DFT results

Nb2CAs MAX phase (P63/mmc) was studied in LDA+SOC, where its density of states within about 0.2 eV of the Fermi level equals 0.357 states/eV per atom.
Within SevenNet-l3i5 (machine-learned potential), FeRhGe (iron rhodium germanide) (P-62m, hexagonal) (remark: without LO-TO splitting) is found to have a highest zone-center phonon of 268 cm⁻¹.